First-principles data

* a-SiO<sub>2</sub> with an OH site density of 4.1 sites/nm², reaction O-H* + HfCp2Cl2 → O-Hf(C5H5)Cl2* + CpH (HfCp2Cl2 = dichlorobis(cyclopentadienyl)hafnium) at a full inhibitor layer of bis(dimethylamino)dimethylsilane (bound by SiMe2(NMe2)2 + H* → SiC4H12N* + C2H7N; 2.1 per nm²), less one molecule per cell,, lateral cell area 1.45 nm², under 10 Pa of gas: transition-state theory on ωB97M-V//r²SCAN+rVV10 (remark: not checked against measurements; one patch of a glass that a learned potential made; the reference layer relaxed to a lower form; the slab has a lower form; with estimated vibrations) log10(k/s⁻¹) from the adsorbed state at 250 °C -1.8